First-principles data

[HSE06] baddeleyite-type hafnia, C_O–F_i complex (remark: C_O–F_i(+4) can rearrange into a lower defect; C_O–F_i can rearrange into a lower defect; F_i can rearrange into a lower defect): binding energy (positive if they attract) (C_O(+5) + F_i(-1) → C_O–F_i(+4)) = 2.89 eV
[PBE0] monoclinic zirconium dioxide (space group P2_1/c, No. 14), Hf_Zr–Si_Zr complex: binding energy (positive if they attract) (Hf_Zr(0) + Si_Zr(+1) → Hf_Zr–Si_Zr(+1)) = -0.05 eV, binding energy (positive if they attract) (Hf_Zr(0) + Si_Zr(0) → Hf_Zr–Si_Zr(0)) = 0.00 eV, binding energy (positive if they attract) (Hf_Zr(0) + Si_Zr(-1) → Hf_Zr–Si_Zr(-1)) = 0.02 eV